Calculated properties

According to r2SCAN meta-GGA, the point defect Se(i) in L12 HfAl3 has an effective volume of one added selenium atom of 24.4 Å^3 and a change in the cell's net magnetic moment due to a single selenium interstitial of 0.00 μB.